| Compound | Symmetry | System | Method | Remark | ¹⁸¹Ta isotropic hyperfine constant a [MHz] |
|---|---|---|---|---|---|
| hafnium oxide (HfO2) | Pca2_1, #29 | Al-Ta pair (Al_Hf–Ta_Hf), charge -1, spin 1/2, about C1 symmetry, nucleus: Ta with 7 O at 1.97 to 2.33 Å, part of the defect and with the most spin | hybrid DFT (HSE06) | transition-metal guests' couplings missed their lab check; much of the isotropic part may be the PAW potential's error; the PAW potential made test molecules' isotropic parts too large; the electron may be partly the host's own; the orbital term is left out, and may be large; the isotropic part lacks core polarization; in a test radical the isotropic part was over 25% off the all-electron value | -490 |
| α-alumina | R-3c, #167 | interstitial Ta (Ta_i), charge -1, spin 1, about C1 symmetry, nucleus: Ta with 5 O at 2.14 to 2.23 Å and 2 Al at 2.34 Å, part of the defect and with the most spin | PBEsol on HSE06 geometries | transition-metal guests' couplings missed their lab check; this charge is never the stable one; the ground state is unsure; much of the isotropic part may be the PAW potential's error; the PAW potential made test molecules' isotropic parts too large; the orbital term is left out, and may be large; the isotropic part lacks core polarization | -111 |